First-principles data

BaSi2O5 (space group Pnma)
functional: an optimally tuned hybrid (PBE-based)
tuned short-range exact-exchange admixture: 34.9 %
⟨r²⟩ − ⟨r⟩² of the Wannier function used for tuning: 1.31 Å²

PtRb2H3I3 (space group P31m)
functional: an optimally tuned hybrid (PBE-based)
tuned short-range exact-exchange admixture: 44.9 %
⟨r²⟩ − ⟨r⟩² of the Wannier function used for tuning: 2.58 Å²

AgSb2Se3Cl (space group P21/m)
functional: an optimally tuned hybrid (PBE-based)
tuned short-range exact-exchange admixture: 20.7 %
⟨r²⟩ − ⟨r⟩² of the Wannier function used for tuning: 3.91 Å²

Ga2IBr (space group P-1)
functional: an optimally tuned hybrid (PBE-based)
tuned short-range exact-exchange admixture: 31.5 %
⟨r²⟩ − ⟨r⟩² of the Wannier function used for tuning: 2.59 Å²

elpasolite Cs2KScCl6 (space group Fm-3m)
functional: an optimally tuned hybrid (PBE-based)
tuned short-range exact-exchange admixture: 46.8 %
⟨r²⟩ − ⟨r⟩² of the Wannier function used for tuning: 6.23 Å²

PbSb2O6-type SrSb2O6 (space group P-31m)
functional: an optimally tuned hybrid (PBE-based)
tuned short-range exact-exchange admixture: 26.8 %
⟨r²⟩ − ⟨r⟩² of the Wannier function used for tuning: 0.89 Å²

KAgO (space group I4/mmm)
functional: an optimally tuned hybrid (PBE-based)
tuned short-range exact-exchange admixture: 21.2 %
⟨r²⟩ − ⟨r⟩² of the Wannier function used for tuning: 1.18 Å²

Zn2GaO5B (space group Pbam)
functional: an optimally tuned hybrid (PBE-based)
tuned short-range exact-exchange admixture: 25.4 %
⟨r²⟩ − ⟨r⟩² of the Wannier function used for tuning: 0.99 Å²

In2PbSe4 (space group Cccm)
functional: an optimally tuned hybrid (PBE-based)
tuned short-range exact-exchange admixture: 26.5 %
⟨r²⟩ − ⟨r⟩² of the Wannier function used for tuning: 4.16 Å²

In2YNa3O6 (space group C2/m)
functional: an optimally tuned hybrid (PBE-based)
tuned short-range exact-exchange admixture: 24.0 %
⟨r²⟩ − ⟨r⟩² of the Wannier function used for tuning: 3.46 Å²

Pb3BaCl8 (space group Pm-3m)
functional: an optimally tuned hybrid (PBE-based)
tuned short-range exact-exchange admixture: 37.7 %
⟨r²⟩ − ⟨r⟩² of the Wannier function used for tuning: 2.58 Å²

ThWO4(TeO3) (space group P21/c)
functional: an optimally tuned hybrid (PBE-based)
tuned short-range exact-exchange admixture: 23.7 %
⟨r²⟩ − ⟨r⟩² of the Wannier function used for tuning: 1.28 Å²

Tl4HgI6 (space group P4/mnc)
functional: an optimally tuned hybrid (PBE-based)
tuned short-range exact-exchange admixture: 37.5 %
⟨r²⟩ − ⟨r⟩² of the Wannier function used for tuning: 5.36 Å²

BiAgSeS (space group Cmc21)
functional: an optimally tuned hybrid (PBE-based)
tuned short-range exact-exchange admixture: 23.1 %
⟨r²⟩ − ⟨r⟩² of the Wannier function used for tuning: 3.58 Å²

WTa2K2O9 (space group P3m1)
functional: an optimally tuned hybrid (PBE-based)
tuned short-range exact-exchange admixture: 22.9 %
⟨r²⟩ − ⟨r⟩² of the Wannier function used for tuning: 1.18 Å²

Fr2PoO3 (space group P21/c)
functional: an optimally tuned hybrid (PBE-based)
tuned short-range exact-exchange admixture: 23.0 %
⟨r²⟩ − ⟨r⟩² of the Wannier function used for tuning: 2.60 Å²

TlGaCl4 (space group I41/a)
functional: an optimally tuned hybrid (PBE-based)
tuned short-range exact-exchange admixture: 44.5 %
⟨r²⟩ − ⟨r⟩² of the Wannier function used for tuning: 1.34 Å²

chalcopyrite AlAgSe2 (space group I-42d)
functional: an optimally tuned hybrid (PBE-based)
tuned short-range exact-exchange admixture: 35.4 %
⟨r²⟩ − ⟨r⟩² of the Wannier function used for tuning: 2.40 Å²

LiAs (space group P21/c)
functional: an optimally tuned hybrid (PBE-based)
tuned short-range exact-exchange admixture: 23.1 %
⟨r²⟩ − ⟨r⟩² of the Wannier function used for tuning: 3.52 Å²

Sn2Hg3Rb2F12 (space group C2/m)
functional: an optimally tuned hybrid (PBE-based)
tuned short-range exact-exchange admixture: 41.8 %
⟨r²⟩ − ⟨r⟩² of the Wannier function used for tuning: 6.08 Å²

AlGa4SbP4 (space group Cm)
functional: an optimally tuned hybrid (PBE-based)
tuned short-range exact-exchange admixture: 25.8 %
⟨r²⟩ − ⟨r⟩² of the Wannier function used for tuning: 4.20 Å²

YInSb2O8 (space group P2/c)
functional: an optimally tuned hybrid (PBE-based)
tuned short-range exact-exchange admixture: 27.7 %
⟨r²⟩ − ⟨r⟩² of the Wannier function used for tuning: 0.95 Å²

Pb2SeBr2 (space group P-3m1)
functional: an optimally tuned hybrid (PBE-based)
tuned short-range exact-exchange admixture: 24.4 %
⟨r²⟩ − ⟨r⟩² of the Wannier function used for tuning: 4.51 Å²

Ag3LiBr4 (space group Pm-3m)
functional: an optimally tuned hybrid (PBE-based)
tuned short-range exact-exchange admixture: 40.3 %
⟨r²⟩ − ⟨r⟩² of the Wannier function used for tuning: 1.82 Å²

SnKCsF4 (space group Pnma)
functional: an optimally tuned hybrid (PBE-based)
tuned short-range exact-exchange admixture: 43.1 %
⟨r²⟩ − ⟨r⟩² of the Wannier function used for tuning: 4.76 Å²

RbBS2 (space group R3m)
functional: an optimally tuned hybrid (PBE-based)
tuned short-range exact-exchange admixture: 37.3 %
⟨r²⟩ − ⟨r⟩² of the Wannier function used for tuning: 4.07 Å²

AlLaPbS4 (space group P21)
functional: an optimally tuned hybrid (PBE-based)
tuned short-range exact-exchange admixture: 29.4 %
⟨r²⟩ − ⟨r⟩² of the Wannier function used for tuning: 2.24 Å²

Hg3MgF6 (space group R32)
functional: an optimally tuned hybrid (PBE-based)
tuned short-range exact-exchange admixture: 41.2 %
⟨r²⟩ − ⟨r⟩² of the Wannier function used for tuning: 2.50 Å²

Hg3Sb2Se6 (space group I-43m)
functional: an optimally tuned hybrid (PBE-based)
tuned short-range exact-exchange admixture: 23.6 %
⟨r²⟩ − ⟨r⟩² of the Wannier function used for tuning: 3.91 Å²

Sr3OI3Cl (space group P-1)
functional: an optimally tuned hybrid (PBE-based)
tuned short-range exact-exchange admixture: 46.7 %
⟨r²⟩ − ⟨r⟩² of the Wannier function used for tuning: 2.47 Å²

Cd2LaSbO6 (space group P42/n)
functional: an optimally tuned hybrid (PBE-based)
tuned short-range exact-exchange admixture: 22.9 %
⟨r²⟩ − ⟨r⟩² of the Wannier function used for tuning: 1.11 Å²